(100)-oriented Al₈O₁₈B₄ surface (C2/m), terminated by O (out of 3 O) over O (out of AlO₅), a half-occupied layer of Al, O, AlO₄ (out of AlO₅), 2 O (out of 3 O) and B / DFT (r2SCAN) / O surface-atom displacement along the outward normal, referenced to the slab center: -0.16 angstrom
Ca5VO6 (C2/m), (10-1) surface, ending in Ca5VO6 over Ca5VO6 / r²SCAN+U / O surface-atom displacement along the outward normal, referenced to the slab center: -0.05 angstrom / Ca surface-atom displacement along the outward normal, referenced to the slab center: 0.00 angstrom / V surface-atom displacement along the outward normal, referenced to the slab center: -0.19 angstrom
(110)-oriented K2NiF4-type dipotassium manganese tetrafluoride surface, terminated by a half-occupied layer of F over K₂MnF₂ / r²SCAN+U / F surface-atom displacement along the outward normal, referenced to the slab center: -0.37 angstrom
Sr7Zr(BO3)6 (R-3), (31-42) surface, ending in 2 O over O / DFT (r2SCAN) / O surface-atom displacement along the outward normal, referenced to the slab center: -0.52 angstrom